{"compound": "amorphous InGaZnO4", "system": "In atom (bonded to 5 O; to 6 O without the defect; 3.76 Å from the defect) at an O vacancy holding one H (charge -1; as H on metal; the missing O was bonded to 3 In and 1 Ga; nearest metals In at 2.1 Å, In at 2.3 Å, Ga at 2.4 Å, In at 2.6 Å and Ga at 3.7 Å)", "method": "HSE06 on r2SCAN geometries", "remark": "such values missed their lab check, which had only other elements; a learned potential made the glass; metals trap two of the electrons, and in HSE06 such forms are almost never as stable as charge +1", "quadrupole coupling C_Q of ¹¹⁵In [MHz]": 145}